Calculated properties

compound  symmetry  theory  result
BaSrIr2Ge6  Amm2  optPBE-vdW  enthalpy of formation -0.55 eV per atom
Pb3SnO6  R-3  DFT (r2SCAN)  bulk modulus B 114 GPa